Calculated properties

* TiTa2NbC4 (P4/mmm), (110) surface, 4.4 Å film: r²SCAN surface formation energy 1.85 J m-2
* Pd3Au4Bi (I4/mmm), neutral Pd vacancy (next to 8 Au and 4 Bi), 32-atom cell, from the pure elements: SOGGA (remark: doubtful: it includes the strain energy of another functional's geometry) E$_{form}$ 0.60 eV